Q: What does optB86b-vdW give for TaWN2 [Pmm2] (Pmm2 order with 17% unlike pairs) (remark: doubtful: it includes the strain energy of another functional's geometry)?
A: The total energy with respect to the Pmm2 configuration with 33% unlike-atom pairs is 2.679 meV per atom.